| crystal | symmetry | case | method | remark | distance from the K atom to its nearest neighbour, C (charge -1) [Å] | distance from the K atom to its nearest neighbour, C (charge -2) [Å] |
|---|---|---|---|---|---|---|
| C | Fd-3m | interstitial K | DD-RSH-CAM | this charge state isn't settled | 1.85 | 1.88 |